{"formula": "aqueous germanium–hydrogen bond oxidation in the Ge(SiH3)2F–H cluster model of SiGe with H2O2 as the oxidant", "case": "extra explicit H2O: 3, etchant: 1 mol/L, reaction type: multistep oxidation", "xc": "LC-ωPBE-D3(BJ)/SMD//B3LYP-D4", "remark": "this method missed its lab check", "Gibbs energy of the reactant complex relative to the separated reactants (25 °C) [kJ/mol]": 23.6, "Gibbs energy of the first transition state relative to the separated reactants (Ge-O forms and 2 H transfers, 25 °C) [kJ/mol]": 66.5, "Gibbs energy of the intermediate relative to the separated reactants (adduct, 25 °C) [kJ/mol]": 64.0, "Gibbs energy of the second transition state relative to the separated reactants (Ge-O forms, H-O forms, Ge-H breaks and O-O breaks, 25 °C) [kJ/mol]": 162.2, "Gibbs energy of the product complex relative to the separated reactants (25 °C) [kJ/mol]": -354.5}
{"formula": "the aqueous cleavage of the Si-Si bond of SiH-Si across the dimer of a nine-atom cage cut from Si(100) and capped with H (a cluster model of silicon) by HF", "case": "3 further explicit waters, etchant at 1 mol/L, direct path with no adduct", "xc": "ωB97M-V/C-PCM//B3LYP-D4", "remark": "this method missed its lab check", "Gibbs energy of the reactant complex relative to the separated reactants (25 °C) [kJ/mol]": 36.1, "Gibbs energy of the intermediate relative to the separated reactants (with the bond broken and a new group on the center, 25 °C) [kJ/mol]": 96.6, "Gibbs energy of the product complex relative to the separated reactants (25 °C) [kJ/mol]": -41.6}
{"formula": "aqueous-phase HCl attack cleaving the Nb–N linkage of the NbO(OH)2-NHNbO(OH)2 cluster representing an oxidized niobium nitride surface", "case": "explicit solvation by 3 extra waters, 1 molar etchant in preassociated form, bond from metal to entering group formed first", "xc": "LC-ωPBE-D3(BJ)/SMD//B3LYP-D4", "remark": "this method missed its lab check; includes the metal's uptake of water; the metal may hold too few waters; forms with a further bridge, which can be much lower, were left out", "Gibbs energy of the reactant complex relative to the separated reactants (25 °C) [kJ/mol]": -86.6, "Gibbs energy of the first transition state relative to the separated reactants (Nb-Cl forms, 25 °C) [kJ/mol]": -64.6, "Gibbs energy of the intermediate relative to the separated reactants (with the bond whole and a new group other than water on the metal, 25 °C) [kJ/mol]": -93.3, "Gibbs energy of the product complex relative to the separated reactants (25 °C) [kJ/mol]": -129.3}
{"formula": "hydrolytic cleavage of the silicon–oxygen bond of the SiO2 model compound Si(OH)3-OSi(OH)3 by H2O in an aqueous medium", "case": "no further explicit waters, etchant at 1 mol/L, associative path", "xc": "r2SCAN-D4/SMD//B3LYP-D4", "remark": "this method missed its lab check", "Gibbs energy of the reactant complex relative to the separated reactants (25 °C) [kJ/mol]": -1.0, "Gibbs energy of the first transition state relative to the separated reactants (Si-O forms, 25 °C) [kJ/mol]": 93.3, "Gibbs energy of the intermediate relative to the separated reactants (adduct, 25 °C) [kJ/mol]": 88.0, "Gibbs energy of the second transition state relative to the separated reactants (Si-O breaks and H transfer, 25 °C) [kJ/mol]": 128.6, "Gibbs energy of the product complex relative to the separated reactants (25 °C) [kJ/mol]": 19.8}
{"formula": "aqueous cleavage of the Sn-O bond of Sn(OH)3-OGa(OH)2(H2O) (a cluster model of an oxide of In, Ga, Zn or Sn, such as IGZO or ITO) by H2O2 (keeping its O-O bond)", "case": "3 added explicit waters, c(etchant) = 1 mol/L, via initial addition of the new group to the metal", "xc": "ωB97M-V/SMD//B3LYP-D4", "remark": "this method missed its lab check; includes the metal's uptake of water; the metal may hold too few waters; forms with a further bridge, which can be much lower, were left out", "Gibbs energy of the reactant complex relative to the separated reactants (25 °C) [kJ/mol]": -59.0, "Gibbs energy of the first transition state relative to the separated reactants (Sn-O forms, 25 °C) [kJ/mol]": -9.6, "Gibbs energy of the first intermediate relative to the separated reactants (with the bond whole and a new group other than water on the metal, 25 °C) [kJ/mol]": -22.6, "Gibbs energy of the second transition state relative to the separated reactants (2 H transfers, 25 °C) [kJ/mol]": -13.1, "Gibbs energy of the second intermediate relative to the separated reactants (with the bond whole and a new group other than water on the metal, 25 °C) [kJ/mol]": -63.2, "Gibbs energy of the third transition state relative to the separated reactants (2 H transfers, 25 °C) [kJ/mol]": -11.0}
{"formula": "aqueous oxidation of the Si-Si bond of Si(SiH3)(PH2)(OH)-SiH3 (a cluster model of silicon with phosphorus) by HO2⁻", "case": "extra explicit H2O: 3, etchant: 1 mol/L, reaction type: multistep oxidation", "xc": "LC-ωPBE-D3(BJ)/SMD//B3LYP-D4", "remark": "this method missed its lab check", "Gibbs energy of the reactant complex relative to the separated reactants (25 °C) [kJ/mol]": -16.7, "Gibbs energy of the first transition state relative to the separated reactants (Si-O forms, 25 °C) [kJ/mol]": 22.7, "Gibbs energy of the intermediate relative to the separated reactants (adduct, 25 °C) [kJ/mol]": 8.2, "Gibbs energy of the second transition state relative to the separated reactants (Si-O forms, Si-Si breaks, O-O breaks and H transfer, 25 °C) [kJ/mol]": 44.8, "Gibbs energy of the product complex relative to the separated reactants (25 °C) [kJ/mol]": -530.8}
{"formula": "the aqueous cleavage of the Ga-N bond of Ga(OH)2(H2O)-NHGa(OH)2(H2O) (a cluster model of GaN) by water (helped by NH3)", "case": "3 further explicit waters, etchant at 1 mol/L, hydrolysis", "xc": "ωB97M-V/SMD//B3LYP-D4", "remark": "this method missed its lab check; includes the metal's uptake of water; the metal may hold too few waters; forms with a further bridge, which can be much lower, were left out", "Gibbs energy of the reactant complex relative to the separated reactants (25 °C) [kJ/mol]": -26.0, "Gibbs energy of the transition state relative to the separated reactants (Ga-N breaks, 25 °C) [kJ/mol]": 39.1, "Gibbs energy of the product complex relative to the separated reactants (25 °C) [kJ/mol]": -34.4}
{"formula": "aqueous cleavage of the Si-H bond of Si(SiH3)3-H (a cluster model of silicon) by HF with acetic acid", "case": "direct reaction with 1 M pre-associated etchant without forming an adduct, 3 extra explicit solvent waters", "xc": "ωB97M-V/SMD//B3LYP-D4", "remark": "this method missed its lab check", "Gibbs energy of the reactant complex relative to the separated reactants (25 °C) [kJ/mol]": 24.2, "Gibbs energy of the transition state relative to the separated reactants (Si-F forms, Si-H breaks and 5 H transfers, 25 °C) [kJ/mol]": 89.2, "Gibbs energy of the product complex relative to the separated reactants (25 °C) [kJ/mol]": -23.5}
{"formula": "H2PO4⁻-assisted hydrolysis of the Si–N bond in Si(NHSiH3)2(NH2)-NH2 (a silicon nitride cluster model) in aqueous solution", "case": "1 M etchant, 3 more waters treated explicitly, associative channel", "xc": "LC-ωPBE-D3(BJ)/SMD//B3LYP-D4", "remark": "this method missed its lab check", "Gibbs energy of the reactant complex relative to the separated reactants (25 °C) [kJ/mol]": 12.3, "Gibbs energy of the first transition state relative to the separated reactants (Si-O forms, 25 °C) [kJ/mol]": 29.7, "Gibbs energy of the first intermediate relative to the separated reactants (adduct, 25 °C) [kJ/mol]": -21.5, "Gibbs energy of the second transition state relative to the separated reactants (H transfer, 25 °C) [kJ/mol]": 24.3, "Gibbs energy of the second intermediate relative to the separated reactants (adduct, 25 °C) [kJ/mol]": -35.1, "Gibbs energy of the third transition state relative to the separated reactants (Si-O forms, 25 °C) [kJ/mol]": 10.7}
{"formula": "Si–O cleavage by HF at Si(OH)2-O in the Si(OH)2O(SiH2O) ring (strained-SiO2 cluster model, aqueous)", "case": "1 M etchant, 3 more waters treated explicitly, associative channel", "xc": "ωB97M-V/SMD//B3LYP-D4", "remark": "this method missed its lab check", "Gibbs energy of the reactant complex relative to the separated reactants (25 °C) [kJ/mol]": 18.1, "Gibbs energy of the first transition state relative to the separated reactants (Si-F forms, 25 °C) [kJ/mol]": 29.8, "Gibbs energy of the intermediate relative to the separated reactants (adduct, 25 °C) [kJ/mol]": -17.0, "Gibbs energy of the product complex relative to the separated reactants (25 °C) [kJ/mol]": -102.0}
{"formula": "Si-N bond breaking by HF2⁻(aq) in SiBN modeled as a Si(OH)3-NHBH2 cluster", "case": "1 M etchant, 3 more waters treated explicitly, associative channel", "xc": "r2SCAN-D4/SMD//B3LYP-D4", "remark": "this method missed its lab check", "Gibbs energy of the reactant complex relative to the separated reactants (25 °C) [kJ/mol]": -0.9, "Gibbs energy of the first transition state relative to the separated reactants (Si-F forms, 25 °C) [kJ/mol]": 55.3, "Gibbs energy of the first intermediate relative to the separated reactants (adduct, 25 °C) [kJ/mol]": 23.9, "Gibbs energy of the second intermediate relative to the separated reactants (adduct, 25 °C) [kJ/mol]": 62.5, "Gibbs energy of the third transition state relative to the separated reactants (Si-N breaks, 25 °C) [kJ/mol]": 64.7, "Gibbs energy of the product complex relative to the separated reactants (25 °C) [kJ/mol]": -54.7}
{"formula": "the aqueous cleavage of the Si-N bond of Si(CH2SiH3)(OH)2-NHSiH3 (a cluster model of SiCN) by H3PO4", "case": "3 further explicit waters, etchant at 1 mol/L, associative path", "xc": "PBE0-D3(BJ)/SMD//B3LYP-D4", "remark": "this method missed its lab check", "Gibbs energy of the reactant complex relative to the separated reactants (25 °C) [kJ/mol]": 11.5, "Gibbs energy of the first transition state relative to the separated reactants (Si-O forms, 25 °C) [kJ/mol]": 37.0, "Gibbs energy of the intermediate relative to the separated reactants (adduct, 25 °C) [kJ/mol]": 16.1, "Gibbs energy of the second transition state relative to the separated reactants (Si-N breaks, 25 °C) [kJ/mol]": 14.0, "Gibbs energy of the product complex relative to the separated reactants (25 °C) [kJ/mol]": -42.4}